Computed values

| formula | symmetry | theory | remark | formation energy [eV per atom] |
|---|---|---|---|---|
| CdZnSSe | P6<sub>3</sub>mc | r2SCAN | - | -0.83 |
| Ta<sub>4</sub>OsFe<sub>3</sub> | P4/mmm | HSE06 | doubtful | -0.12 |
| Mg<sub>4</sub>NiSTe<sub>4</sub> | I-4 | PET-OMat-S (machine-learned potential) | - | -0.72 |
| Sc<sub>4</sub>Ru<sub>3</sub>Pd | I4<sub>1</sub>/amd | PBEsol | - | -0.66 |
| TiMnPd<sub>6</sub> | P4/mmm | r2SCAN | - | -0.54 |
| AuLi2 | I41/amd | HSE06 | doubtful: it includes the strain energy of another functional's geometry | -0.41 |
| ScPd6In2 | P-62m | r²SCAN-L | - | -0.57 |
| W<sub>5</sub>Co | Cmmm | r2SCAN | doubtful: it includes the strain energy of another functional's geometry | 0.14 |
| BeSiSb<sub>2</sub> | Aem2 | SevenNet-l3i5 (machine-learned potential) | - | 0.09 |
| Mg<sub>4</sub>ZnTe<sub>5</sub> | R3m | PBEsol | - | -0.72 |
| AuCdSb | P2<sub>1</sub>3 | PET-MAD-S 1.6 (machine-learned potential) | - | 0.00 |
| Au<sub>6</sub>InSb | I4/mmm | LDA | - | -0.06 |